Simulation summary

r²SCAN gives rhombohedral Pd2GaSn3 (R3m) a density of 8.31 g/cm³, an energy above competing phases of 31 meV/atom, a cohesive energy of 3.83 eV/atom and a states at Fermi level of 0.36 per eV per atom.
HSE06+D3 gives trigonal Mo2SbAs3Te4 (P3m1) a density of 7.46 g/cm³ and an energy above competing phases of 131 meV/atom.
r²SCAN predicts that orthorhombic TaCrB2 (Cmcm) has a density of 10.74 g/cm³, an energy above competing phases of 5 meV/atom, a cohesive energy of 6.61 eV/atom and a states at Fermi level of 0.40 per eV per atom.
r²SCAN gives tetragonal Pt8Cu4Pb (I4/mmm) a density of 16.97 g/cm³, a cohesive energy of 4.94 eV/atom and a states at Fermi level of 1.036 per eV per atom.
r²SCAN+rVV10 gives GdSAt (Pmmn) a density of 6.07 g/cm³ and an energy above competing phases of 24 meV/atom.
r²SCAN predicts that NiPtAl2 (P4/mmm) has a density of 9.77 g/cm³, a cohesive energy of 5.21 eV/atom and a states at Fermi level of 0.357 per eV per atom.
r²SCAN+rVV10 predicts that monoclinic Cu3Ga4Se8 (Pm) has a density of 5.49 g/cm³, an energy above competing phases of 13 meV/atom, a cohesive energy of 3.63 eV/atom and a states at Fermi level of 0.40 per eV per atom.
r²SCAN gives trigonal Sc7Zr11HgB34Bi (P3m1) a density of 5.88 g/cm³, an energy above competing phases of 30 meV/atom, a cohesive energy of 6.59 eV/atom and a states at Fermi level of 0.21 per eV per atom.
r²SCAN+rVV10 predicts that triclinic As6S5 (P1) (spin polarization neglected) has a density of 3.58 g/cm³ and a cohesive energy of 3.19 eV/atom.
r²SCAN gives TiV2O7 (Pa-3) a density of 2.76 g/cm³, an energy above competing phases of -18 meV/atom and a cohesive energy of 6.14 eV/atom.
r²SCAN gives trigonal Zr3GaC2Bi (P3m1) a density of 7.70 g/cm³, a cohesive energy of 6.06 eV/atom and a states at Fermi level of 0.262 per eV per atom.
r²SCAN+rVV10 gives monoclinic CdAl3SnAs5 (P21) a density of 4.63 g/cm³, an energy above competing phases of 15 meV/atom and a cohesive energy of 3.56 eV/atom.